Computed values

Formula  System  Functional  Remark  Result
overlayer of OH on Si-terminated Mo₅Si₃(110)  lateral cell area: 1.01 nm²  rev-vdW-DF2  not checked against measurements; at best metastable in rev-vdW-DF2  average formation energy per adsorbed species at 15.9 per square nanometre, relative to H₂O and H₂ in the gas phase -0.71 eV
CHC adlayer on Si-terminated MnP-type RhSi(011) (b < a < c)  lateral cell area: 1.58 nm²  RPBE//rev-vdW-DF2  not checked against measurements; the surface itself rearranges; at best metastable in rev-vdW-DF2  average formation energy per adsorbed species at 12.6 per square nanometre, relative to CH₄ and H₂ in the gas phase 5.03 eV
Cp-covered Mo(321)  lateral cell area: 1.11 nm²  RPBE//rev-vdW-DF2  not checked against measurements; a forced packing, past saturation  average formation energy per adsorbed species at 4.5 per square nanometre, relative to CH₄ and H₂ in the gas phase 6.45 eV; average formation energy per adsorbed species at 5.4 per square nanometre, relative to CH₄ and H₂ in the gas phase 7.02 eV
O(ads) layer on Si/Ti-terminated TiSi₂(131) (C54 structure with a < b < c)  lateral cell area: 1.11 nm²  optB88-vdW//rev-vdW-DF2  not checked against measurements; the surface itself rearranges; lies above a mixture of thinner and denser layers in rev-vdW-DF2  integral formation energy per adsorbate at 13.6 nm⁻², referred to gaseous O₂ -3.98 eV
SiH₃ adlayer on Mo/Si-terminated t-MoSi₂(110)  lateral cell area: 1.25 nm²  RPBE//rev-vdW-DF2  not checked against measurements  average formation energy per adsorbed species at 6.4 per square nanometre, relative to SiH₄ and H₂ in the gas phase -0.31 eV; average formation energy per adsorbed species at 7.2 per square nanometre, relative to SiH₄ and H₂ in the gas phase -0.14 eV; average formation energy per adsorbed species at 8.0 per square nanometre, relative to SiH₄ and H₂ in the gas phase 0.00 eV
adsorbed layer of atomic nitrogen on NiSi(010) (Ni/Si-terminated, cell axes b < a < c)  lateral cell area: 1.16 nm²  rev-vdW-DF2  not checked against measurements; the surface itself rearranges  integral formation energy per adsorbate at 8.7 nm⁻², referred to gaseous N₂ -0.78 eV; integral formation energy per adsorbate at 10.4 nm⁻², referred to gaseous N₂ -0.63 eV; integral formation energy per adsorbate at 12.1 nm⁻², referred to gaseous N₂ -0.53 eV; integral formation energy per adsorbate at 13.9 nm⁻², referred to gaseous N₂ -0.41 eV
overlayer of NH₂ on Al-terminated RuAl(100)  lateral cell area: 1.07 nm²  r2SCAN+rVV10//rev-vdW-DF2  not checked against measurements  average formation energy per adsorbed species at 0.9 per square nanometre, relative to NH₃ and H₂ in the gas phase -1.05 eV; average formation energy per adsorbed species at 3.7 per square nanometre, relative to NH₃ and H₂ in the gas phase -0.99 eV; average formation energy per adsorbed species at 5.6 per square nanometre, relative to NH₃ and H₂ in the gas phase -0.94 eV; average formation energy per adsorbed species at 7.4 per square nanometre, relative to NH₃ and H₂ in the gas phase -0.89 eV; average formation energy per adsorbed species at 12.1 per square nanometre, relative to NH₃ and H₂ in the gas phase -0.54 eV; average formation energy per adsorbed species at 14.9 per square nanometre, relative to NH₃ and H₂ in the gas phase -0.16 eV
silicon adatom layer on the CoSi₂(110) surface exposing both cobalt and silicon  lateral cell area: 1.21 nm²  optB88-vdW//rev-vdW-DF2  not checked against measurements; lies above a mixture of thinner and denser layers in rev-vdW-DF2  average formation energy per adsorbed species at 2.5 per square nanometre, relative to SiH₄ and H₂ in the gas phase -0.15 eV; average formation energy per adsorbed species at 4.9 per square nanometre, relative to SiH₄ and H₂ in the gas phase -0.17 eV; average formation energy per adsorbed species at 7.4 per square nanometre, relative to SiH₄ and H₂ in the gas phase -0.17 eV; average formation energy per adsorbed species at 9.9 per square nanometre, relative to SiH₄ and H₂ in the gas phase -0.18 eV
CHC(ads) layer on TiSi(210) (Si-term., b < c < a)  lateral cell area: 0.97 nm²  r2SCAN+rVV10//rev-vdW-DF2  not checked against measurements  average formation energy per adsorbed species at 1.0 per square nanometre, relative to CH₄ and H₂ in the gas phase 3.11 eV; average formation energy per adsorbed species at 2.1 per square nanometre, relative to CH₄ and H₂ in the gas phase 3.11 eV; average formation energy per adsorbed species at 3.1 per square nanometre, relative to CH₄ and H₂ in the gas phase 3.10 eV; average formation energy per adsorbed species at 4.1 per square nanometre, relative to CH₄ and H₂ in the gas phase 3.11 eV
an adlayer of atomic Pt on Si-terminated PtSi(011) (axes b < a < c)  1.58 nm² cell  RPBE//rev-vdW-DF2  not checked against measurements; the surface itself rearranges; lies above a mixture of thinner and denser layers in rev-vdW-DF2; may be far too high, as forms that rebuild the surface were set aside  adlayer formation energy per adsorbate at 7.6/nm², with bulk Pt as the reference state -0.06 eV; adlayer formation energy per adsorbate at 10.1/nm², with bulk Pt as the reference state -0.13 eV
an adlayer of acac on Al/Rh-terminated RhAl(110)  1.77 nm² cell, acac: acetylacetonate  RPBE//rev-vdW-DF2  not checked against measurements  E_f/adsorbate (mean) at 4.0 per nm², gas references CH₄, H₂O and H₂ 6.87 eV; E_f/adsorbate (mean) at 4.5 per nm², gas references CH₄, H₂O and H₂ 7.01 eV
adlayer of acac on the Al/Sc-terminated Al₃Sc(111) surface  1.16 nm² cell, acac: acetylacetonate  RPBE//rev-vdW-DF2  not checked against measurements; at best metastable in rev-vdW-DF2; a forced packing, past saturation  E_f/adsorbate (mean) at 5.2 per nm², gas references CH₄, H₂O and H₂ 7.54 eV